gaseous SiF3(hmds), name: (bis(trimethylsilyl)amino)trifluorosilane by ωB97M-V//ωB97X-D3(BJ) -> change in the cation's energy on relaxing from the neutral's geometry -0.55 eV
amorphous TeO2, reaction Te-O + NH3 → Te-NH2 + H-O of one molecule with one Te-O bond, at one 1.99 Å bond picked as typical, with the attacked Te bonded to 4 O, and the leaving O to 2 Te at an angle of 126° to the bond, with the molecule beside it, before it reacts by r2SCAN+rVV10 (remark: a learned potential made the glass) -> Bader charge of the attacked Te 2.31 e, Bader charge of the leaving O -1.15 e, Bader charge of the molecule's N -1.31 e, Bader charge of the transferred H 0.48 e
interstitial O in the near-interface region of the Al2O3/GaN(0001) system, 5.9 Å into the GaN from interface 1, the Ga face, (0001), of GaN against Al2O3, bonded to 4 Ga at charge +2, bonded to 3 Ga + 1 N at charge 0 by r²SCAN (remark: one site in one model; shallow levels aren't counted; includes a wider rearrangement of the stack; the defect moves or rebonds away from this site) -> stable charge with the Fermi level at the VBM of GaN 2 e, stable charge with the Fermi level at the CBM of GaN 0.00 e
clean Ru(0001), one impact of a neutral 25 eV Kr atom, impacting along the normal, in-plane distances 0.77 Å from the uppermost Ru and 1.30 Å from an Ru 2.0 Å below the top, at 0 K by r2SCAN molecular dynamics (remark: one trajectory, not a mean) -> greatest depth of the Kr (below the host's highest atom, negative above it) -1.11 Å, closest approach of the projectile to any Ru atom 1.70 Å, greatest recoil energy of any of the slab's Ru atoms 11.17 eV
ZnSe (zinc selenide), C_Zn defect, charge-neutral by r²SCAN -> distance from C to Se (the 4 nearest Se) 2.31 Å, stretching force constant between C and Se (the 4 nearest Se) 1.4 eV/Å²
amorphous In-Ga oxide (In:Ga = 1:5), Ga atom (bonded to 4 O; 3.86 Å from the defect) at an O vacancy (charge +2; the missing O was bonded to 3 Ga; nearest metals Ga at 2.2 Å, Ga at 2.3 Å, Ga at 2.3 Å, Ga at 3.4 Å and In at 3.4 Å) by LAK on r2SCAN geometries (remark: such values missed their lab check; a learned potential made the glass) -> quadrupole coupling C_Q of ⁷¹Ga -14.4 MHz
CoSi2 (cobalt disilicide) (Fm-3m), fluorite structure, hydrostatically stretched to 2 GPa tension then sheared on (001) along [110], all other stresses relaxed, zero strain and stress at the stretched state by r²SCAN (remark: the structure may change to another form before the highest stress; past the first instability in r2SCAN) -> true shear stress (at 14.9% shear strain) 10.3 GPa, true shear stress (at 15.8% shear strain) 10.4 GPa, true shear stress (at 17.5% shear strain) 12.2 GPa, true shear stress (at 21% shear strain) 16.2 GPa, true shear stress (at 24.5% shear strain) 19.9 GPa, true shear stress (at 28% shear strain) 23.2 GPa
interstitial H in amorphous Sn-Zn oxide (Sn:Zn = 1:1), mean over samples by HSE06 + transition-state theory with r2SCAN prefactors (remark: a learned potential made the glass; the activation energy is too high, to judge by measurements on In-Ga-Zn oxides) -> log10 of the defect's diffusivity in cm²/s (charge +1, at 100 °C) -17.5, log10 of the defect's diffusivity in cm²/s (charge +1, at 200 °C) -14.2, log10 of the defect's diffusivity in cm²/s (charge +1, at 300 °C) -12.0, log10 of the defect's diffusivity in cm²/s (charge +1, at 400 °C) -10.5